{"compound": "BaCuO4", "space_group": "P-1", "method": "EV93", "calculated band gap [eV]": 0.93}